Calculated properties

Al (Immm), Nb_Al defect, 1 in 48; DFT (PBEsol) (remark: doubtful); substitution energy -1.01 eV
FeV3Nb2 (R-3m), Co_Fe defect, 1 in 4; MACE-MPA-0 (machine-learned potential); substitution energy -0.04 eV
Nb4TaSr2O9 (P4/mmm), Se_O defect (next to 2 Ta), 1 in 18; DFT (PBEsol); substitution energy 4.21 eV
Sc4MgCaO8 (R3m), Zr_Sc defect (4-fold site), 1 in 16; r2SCAN meta-GGA (remark: doubtful); substitution energy 2.03 eV
fluorite-type PtAl2 (Fm-3m), Ga substituting for Pt, 1 in 16; r²SCAN+rVV10 (remark: doubtful); substitution energy 2.15 eV
CsAgTeS3 (P21/c), Sb substituting for S (site 3 of 3), 1 in 12; r2SCAN meta-GGA; substitution energy 1.95 eV
AlRh5 (Cmmm), Pb_Al defect, 1 in 6; PET-MAD-S 1.6 (machine-learned potential); substitution energy 2.56 eV
SnAl2ZnN4 (Pm), Bi_Sn defect, 1 in 4; HSE06 hybrid DFT; substitution energy 3.08 eV
Nb5Ta2 (C2/m), Sn_Nb defect (next to 9 Nb and 5 Ta), 1 in 20; DFT (PBEsol) (remark: doubtful); substitution energy -0.50 eV
SrPd2Al (R-3m), La substituting for Sr, 1 in 8; PET-MAD-S 1.6 (machine-learned potential); substitution energy -0.38 eV
Be3HgZn2Te6 (P3m1), Cl substituting for Te (next to 3 Be and 1 Zn), 1 in 18; r2SCAN meta-GGA; substitution energy 0.98 eV
ordered In0.2Al0.8P0.2As0.8 (Cm), Se_P defect, 1 in 5; DFT (PBEsol); substitution energy 0.51 eV
Co2HfSi2 (I4/mmm), Ca substituting for Hf, 1 in 5; DFT (PBEsol); substitution energy 1.00 eV
Zn4RuSc2 (P4/nmm), Zr_Sc defect (10-fold site), 1 in 8; r²SCAN+SOC; substitution energy 0.31 eV
Y3AuZn2 (P-3m1), Ag substituting for Au, 1 in 6; r2SCAN meta-GGA; substitution energy 1.20 eV
chalcostibite CuSbS2, Ru_Cu defect, 1 in 8; PET-OMat-S (machine-learned potential); substitution energy 1.71 eV
Cd3PCl3 (Pm), Al_Cd defect (site 2 of 3), 1 in 12; PET-OMat-S (machine-learned potential); substitution energy -0.37 eV
NiPt2Ta (Pmmn), Ti_Ta defect, 1 in 8; DFT (PBEsol); substitution energy -0.39 eV
Cu4LaP3 (P4/mmm), As_P defect (4-fold site), 1 in 12; r2SCAN meta-GGA; substitution energy 0.23 eV
ZrTi3Ru2 (P4/mmm), W substituting for Ti (13-fold site), 1 in 12; optB88-vdW (remark: doubtful: it includes the strain energy of another functional's geometry); substitution energy 0.93 eV
NbPd14Ag (P4/mmm), Zn substituting for Pd (site 1 of 5), 1 in 28; DFT-LDA (remark: doubtful: it includes the strain energy of another functional's geometry); substitution energy -1.18 eV
Cu7Si (Fm-3m), Ge_Si defect, 1 in 4; r2SCAN meta-GGA; substitution energy 0.38 eV
GaHg2CuTe4 (I-42m), Sb_Te defect, 1 in 16; r2SCAN meta-GGA; substitution energy 0.78 eV
TiRuGe (Pnma), Si substituting for Ge, 1 in 8; optB88-vdW (remark: doubtful: it includes the strain energy of another functional's geometry); substitution energy -0.78 eV
Zr10Si7 (P-31m), Ga_Si defect (6-fold site), 1 in 21; DFT-LDA (remark: doubtful: it includes the strain energy of another functional's geometry); substitution energy 0.92 eV
kesterite Cu2ZnGeTe4, boron dopant on a zinc site, 1 in 5; PET-OMat-S (machine-learned potential); substitution energy 2.31 eV
Pd2Si (P31m), Rh substituting for Pd (4-fold site), 1 in 18; HSE06 hybrid DFT (remark: doubtful: it includes the strain energy of another functional's geometry); substitution energy -0.20 eV
NiAgCu2In2 (P3m1), Pd substituting for Ag, 1 in 6; DFT-LDA (remark: doubtful: it includes the strain energy of another functional's geometry); substitution energy -0.68 eV
Pd5Ti3 (P4/mmm), Cr_Ti defect (next to 10 Pd and 4 Ti), 1 in 12; SevenNet-0 (machine-learned potential); substitution energy 1.55 eV
AgCoRu6 (P4/mmm), Zn_Ag defect, 1 in 4; PET-OMat-S (machine-learned potential); substitution energy -1.35 eV
TiCs2P2 (Ibam), vanadium replacing Ti, 1 in 6; r2SCAN meta-GGA; substitution energy 1.18 eV
Zn7AuPt2 (P3m1), Co_Pt defect (8-fold site), 1 in 6; DFT (PBEsol) (remark: doubtful); substitution energy 2.01 eV